Calculations on aluminum nitride (AlN) (uniaxial strain ε = +1.2% along [1-100]) with PBEsol0 yield a theoretical minimum direct band gap of 6.123 eV. In experiments on unstrained AlN (2H, P63mc), the band gap is 6.2 eV (300 K).
With LDA, we obtain for ZnTe (space group F-43m) (-3.6% biaxial strain in the (001) plane) a theoretical minimum direct band gap of 1.118 eV. In experiments on unstrained ZnTe (F-43m), the band gap is 2.26 eV (bulk).